formula  case  theory  remark  result
a-InGaZnO4 (low density, 5.24 g/cc)  O atom (neighbours Ga at 1.86 Å (which has 4 O), Ga at 1.86 Å (4 O), Ga at 1.88 Å (4 O)), defect-free, quenched sample 7, 1 eV broadening, energy scale calibrated to ZnO's measured peak  r2SCAN with half a core hole  not checked against measurements; a learned potential made the glass  height of the only peak in the O K-edge absorption cross-section 1.34 Mb
gallium zinc oxide (amorphous, 1 Ga per 2 Zn)  O atom (neighbours Ga at 1.83 Å (which has 4 O), Zn at 1.84 Å (4 O), Zn at 1.94 Å (5 O)), defect-free, quenched sample 3, 1 eV broadening, energy scale calibrated to ZnO's measured peak  r2SCAN with a full core hole  not checked against measurements; a learned potential made the glass  O K-edge absorption intensity at the top of peak 1 of 2 (as a cross section) 1.04 Mb; oxygen K-edge photoabsorption cross section at peak 2 of 2 0.58 Mb
gallium zinc oxide (amorphous, 1 Ga per 5 Zn)  O atom (neighbours Zn at 1.95 Å (which has 4 O), Zn at 1.97 Å (4 O), Zn at 2.00 Å (4 O), Zn at 2.14 Å (4 O)), defect-free, quenched sample 5, 1 eV broadening, energy scale calibrated to ZnO's measured peak  r2SCAN with half a core hole  not checked against measurements; a learned potential made the glass  O K-edge absorption intensity at the top of peak 1 of 4 (as a cross section) 0.99 Mb; oxygen K-edge photoabsorption cross section at peak 2 of 4 1.05 Mb; O K-edge absorption cross section at the 3rd of 4 peaks 0.73 Mb; oxygen K-edge X-ray absorption cross section at peak 4 of 4 0.74 Mb
gallium zinc oxide (amorphous, 2 Ga per 1 Zn)  O atom (neighbours Ga at 1.90 Å (which has 4 O), Ga at 1.94 Å (4 O), Zn at 2.00 Å (4 O); 1.95 Å from the defect) at an O vacancy (charge +2; the missing O was bonded to 2 Ga and 1 Zn; nearest metals Zn at 1.8 Å, Ga at 2.1 Å, Ga at 2.6 Å, Zn at 3.0 Å and Ga at 3.3 Å), 1 eV broadening, energy scale calibrated to ZnO's measured peak  r2SCAN with a full core hole  not checked against measurements; a learned potential made the glass  O K-edge absorption intensity at the top of peak 1 of 2 (as a cross section) 1.50 Mb; oxygen K-edge photoabsorption cross section at peak 2 of 2 0.42 Mb
indium gallium oxide (amorphous, 1 In per 1 Ga)  O atom (neighbours Ga at 1.88 Å (which has 4 O), Ga at 1.91 Å (4 O), In at 2.18 Å (5 O), In at 2.26 Å (5 O)), defect-free, quenched sample 8, 1 eV broadening, energy scale calibrated to ZnO's measured peak  r2SCAN with a full core hole  not checked against measurements; a learned potential made the glass  O K-edge absorption intensity at the top of peak 1 of 3 (as a cross section) 1.34 Mb; oxygen K-edge photoabsorption cross section at peak 2 of 3 1.07 Mb; O K-edge absorption cross section at the 3rd of 3 peaks 0.62 Mb
amorphous In-Ga oxide (In:Ga = 1:2)  O atom (neighbours Ga at 1.82 Å (which has 4 O), Ga at 1.94 Å (5 O), Ga at 1.96 Å (5 O); 2.17 Å from the defect) at an O vacancy (charge +2; the missing O was bonded to 2 In and 1 Ga; nearest metals Ga at 2.1 Å, In at 2.2 Å, In at 2.4 Å, Ga at 2.9 Å and Ga at 3.4 Å), 1 eV broadening, energy scale calibrated to ZnO's measured peak  r2SCAN with half a core hole  not checked against measurements; a learned potential made the glass  O K-edge absorption intensity at the top of peak 1 of 3 (as a cross section) 1.25 Mb; oxygen K-edge photoabsorption cross section at peak 2 of 3 0.81 Mb; O K-edge absorption cross section at the 3rd of 3 peaks 0.47 Mb
amorphous InGaZnO_x (In/Ga/Zn molar ratio 2/1/2)  O atom (of a hydroxyl; neighbours In at 2.07 Å (which has 6 O), In at 2.17 Å (5 O); H at 0.979 Å; 0.98 Å from the defect) at interstitial H (charge +1; as a hydroxyl; nearest metals In at 2.5 Å, In at 2.5 Å, In at 2.7 Å, Zn at 3.0 Å and In at 3.3 Å), 1 eV broadening, energy scale calibrated to ZnO's measured peak  LAK with a full core hole on r2SCAN geometries  not checked against measurements; a learned potential made the glass  O K-edge absorption intensity at the top of peak 1 of 3 (as a cross section) 0.85 Mb; oxygen K-edge photoabsorption cross section at peak 2 of 3 1.06 Mb; O K-edge absorption cross section at the 3rd of 3 peaks 1.06 Mb
indium gallium oxide (amorphous, 1 In per 5 Ga)  O atom (neighbours Ga at 1.88 Å (which has 5 O), Ga at 1.91 Å (5 O), Ga at 1.95 Å (5 O)), defect-free, quenched sample 8, 1 eV broadening, energy scale calibrated to ZnO's measured peak  LAK with a full core hole on r2SCAN geometries  not checked against measurements; a learned potential made the glass  O K-edge absorption intensity at the top of peak 1 of 3 (as a cross section) 0.92 Mb; oxygen K-edge photoabsorption cross section at peak 2 of 3 0.82 Mb; O K-edge absorption cross section at the 3rd of 3 peaks 0.81 Mb